According to GGA-PBEsol, orthorhombic RhB2 [Pmmn] has a formation enthalpy of -0.11 eV/atom.
At the r²SCAN level, orthorhombic PdNi2AgIn2 [Cmmm] shows a formation enthalpy of -0.07 eV/atom.
At the GGA-PBEsol level, monoclinic YMn3In9 [C2/m] shows a formation enthalpy of 0.05 eV/atom.
At the rVV10 level, monoclinic CAsF5N2OS2 [P21/c] shows a formation enthalpy of -1.13 eV/atom.
According to RPA@r2SCAN, monoclinic Sr2ZrSnO6 [C2/m] has a formation enthalpy of -3.08 eV/atom.
According to r²SCAN, tetragonal Pt2Ag3 [I4/mmm] has a formation enthalpy of -0.01 eV/atom.
At the r²SCAN level, tetragonal TiFePd2 [I4/mmm] (remark: doubtful) shows a formation enthalpy of -0.43 eV/atom.
At the optPBE-vdW level, rhombohedral V5Al2C3 [R-3m] (remark: doubtful: it includes the strain energy of another functional's geometry) shows a formation enthalpy of -0.58 eV/atom.
According to rev-vdW-DF2, Ge6SnSe8 [R-3] has a formation enthalpy of -0.20 eV/atom.
At the HSE level, tetragonal La2NBi [P4/nmm] (remark: doubtful: it includes the strain energy of another functional's geometry) shows a formation enthalpy of -1.45 eV/atom.
At the HSE level, RaCrS2 [P4/nmm] (spins ferromagnetic) (remark: doubtful: it includes the strain energy of another functional's geometry) shows a formation enthalpy of -1.59 eV/atom.
At the r²SCAN level, hexagonal Mo2Sn2C [P63/mmc] shows a formation enthalpy of 0.07 eV/atom.
At the HSE level, monoclinic Sr2RuAgZn6 [C2/m] shows a formation enthalpy of -0.12 eV/atom.
According to SG4, tetragonal La5TlSe4 [I4/m] has a formation enthalpy of -1.68 eV/atom.
According to LDA, C12H4F4Cl2Se2 [P-1] (remark: doubtful: it includes the strain energy of another functional's geometry) has a formation enthalpy of -0.27 eV/atom.
At the HSE level, La4Ga2O [I4/mmm] shows a formation enthalpy of -1.19 eV/atom.